r2SCAN+rVV10 predicts that a free-standing (111) film of 8 cation layers cut from polar orthorhombic (Pca21) Hf0.5Zr0.5O2 (polar axis c, Hf and Zr in alternate planes, in-plane lattice relaxed, with areas as cut, bare) (remark: not checked against measurements) has an effective coordination number in cation layer 7, counted from the positively polarized surface of 6.7 and an effective coordination number in cation layer 8, counted from the positively polarized surface of 5.7.

DD-PBE0 predicts that the nitrogen-on-oxygen substitutional defect in InGaZnO<sub>4</sub> (amorphous, low density, 4.75 g/cm³) (O site with d(O–Ga) = 1.81 Å and d(O–In) = 2.05, 2.21 Å in the defect-free cell) (remark: a learned potential made the glass; not checked against measurements, and a related check on crystals missed; a single hole may be bound too weakly; one site in one model; may include the glass's own relaxation) has an effective U of the defect of 0.92 eV.

r2SCAN+rVV10 gives an inhibitor layer of pentanenitrile (bound by BuCN → C5H8N* + ½ H2) on clean (0001) facet of Ru (1.57 nm² of surface per supercell) (remark: this method missed its lab check on layers' densities and losses) a ΔE per molecule added, θ = 0 → 0.6 nm⁻² of -1.81 eV, a ΔE per molecule added, θ = 0.6 → 1.3 nm⁻² of -1.67 eV, a ΔE per molecule added, θ = 1.3 → 1.9 nm⁻² of -1.40 eV, a ΔE per molecule added, θ = 1.9 → 2.5 nm⁻² of -1.13 eV and a ΔE per molecule added, θ = 2.5 → 3.2 nm⁻² of 0.31 eV.

r2SCAN+rVV10 gives N2 adsorbed on bare α-quartz SiO2(0001), closed by siloxane bridges (coverage 0.70 per nm², intact) a Bader net charge on the adsorbed molecule or its fragments of 0.00 e and a vacuum level shift upon adsorption of 0.01 eV.

CCSD(T)//PBE0-D3(BJ) gives the gas-phase reaction Ca(NMe2)2 → CaH(NMe2) + MeN=CH2 (remark: not checked against measurements) a 298 K reaction enthalpy of 158.0 kJ mol⁻¹.

optB88-vdW//rev-vdW-DF2 gives the decomposition of surface-bound CCF<sub>3</sub> to surface-bound CCF<sub>2</sub> and fluorine adatom on Ir(111) (remark: not checked against measurements) a ΔE<sub>rxn</sub> (species adsorbed separately) of 0.47 eV.

HSE06-D3(BJ)//r2SCAN+rVV10 gives the reaction Ru(PhEt)(Et-chd) → Ru(PhEt)* + Et-chd (Ru(PhEt)(Et-chd) = (1-ethyl-1,4-cyclohexadiene)(ethylbenzene)ruthenium) on amorphous TiO2 with 4.1 OH per nm² (1.46 nm² cell) (remark: r2SCAN+rVV10 missed its lab check on barriers; a higher saddle may lie on the way; a lower path may exist; crowded by its periodic images; its electronic state is in doubt; may be too low, as electrons probably enter the slab's coarsely sampled conduction band; one patch of a glass that a learned potential made) an activation barrier relative to the adsorbed state of 1.53 eV.

RPBE//rev-vdW-DF2 predicts that NiI* -> Ni* + I* on Ni/Si-terminated NiSi (111) (remark: this method puts whole depositions too far uphill) has a ΔE<sub>rxn</sub> (species adsorbed separately) of 0.07 eV.

PBE0-D3(BJ) gives the gas-phase reaction GeCl3(OSiH3) → GeCl3 + OSiH3 (remark: not checked against measurements) a reaction enthalpy for bond cleavage at 298 K of 400.4 kJ mol⁻¹ and a reaction entropy at 298 K and 1 bar of 159 J/(mol K).

PBE0-D3(BJ) gives gaseous Rh(cod)Cp (cod: 1,5-cyclooctadiene) a minimum Rh–C distance between the central atom and the ligands of 2.096 Å, a longest Rh–C coordination bond length at the Rh centre of 2.282 Å, a q<sub>IAO</sub>(Rh) of the central atom of 0.72 e and a q<sub>Bader</sub> of the central Rh of 0.48 e.

scalar-relativistic r2SCAN gives the iridium–bismuth neutral-atom pair in isolation (energetically lowest electronic state obtained) an E(next) − E(lowest) for the electron configurations found at R = 1.2 Å of 0.92 eV, an E(next) − E(lowest) for the electron configurations found at R = 1.3 Å of 0.75 eV, an E(next) − E(lowest) for the electron configurations found at R = 1.4 Å of 0.56 eV, an E(next) − E(lowest) for the electron configurations found at R = 1.5 Å of 0.41 eV, an E(next) − E(lowest) for the electron configurations found at R = 2 Å of 0.68 eV and an E(next) − E(lowest) for the electron configurations found at R = 2.2 Å of 0.18 eV.

ωB97M-V//ωB97X-D3(BJ) gives the gas-phase dissociation YEtCl2⁺ → YCl2⁺ + C2H5 (remark: not checked against measurements) a ΔE of dissociation at 0 K of 1.33 eV.

r2SCAN+rVV10 predicts that a shorted FeCAP made of (001)-oriented Pca21 Hf<sub>0.5</sub>Zr<sub>0.5</sub>O<sub>2</sub> and W(110) electrodes (8 cation planes thick, ordered alloy, bcc W strained to fit the film, abrupt single-domain model, polarization counted from cubic fluorite, with La in place of all the outermost cations and 1/2 O removed for each outermost cation at its top interface, polarized toward the top interface, at the interface that the polarization points away from) (remark: not checked against measurements) has an O(film)–W(electrode) contacts per unit interface area of 18.9 per nm², a shortest contact distance between film O and electrode W atoms of 2.07 Å, a mean contact distance d(O_film–W_electrode) of 2.18 Å, a Hf(film)–W(electrode) contacts per unit interface area of 15.1 per nm², a shortest contact distance between film Hf and electrode W atoms of 2.93 Å and a mean contact distance d(Hf_film–W_electrode) of 3.51 Å.

harmonic transition-state theory on optB88-vdW//rev-vdW-DF2 gives the decomposition of chemisorbed or physisorbed CH<sub>3</sub>N(CH<sub>3</sub>)CCH<sub>2</sub> to surface-bound CH<sub>3</sub>N(CH<sub>3</sub>)CCH and H on Al/Ni-terminated NiAl(110) (remark: the same calculation in rev-vdW-DF2 missed its lab check on barriers) a lg(k<sub>fwd</sub>/s⁻¹) at 200 °C of 6.3, a lg(k<sub>fwd</sub>/s⁻¹) at 300 °C of 7.7, a lg(k<sub>fwd</sub>/s⁻¹) at 400 °C of 8.8 and a log10 of the reverse reaction rate per site in s⁻¹ at unit coverages and 300 °C of 6.7.

r2SCAN-D4//ωB97X-D3(BJ) gives the gas-phase dissociative electron attachment e⁻ + BMe2Br → BMeBr + CH3⁻ (remark: not checked against measurements) a reaction threshold energy from thermochemistry at 0 K of 4.25 eV.

r2SCAN-D4//ωB97X-D3(BJ) predicts that dissociative electron attachment to gas-phase SiHI yielding I⁻ and SiH (remark: not checked against measurements) has a reaction threshold energy from thermochemistry at 0 K of 0.03 eV.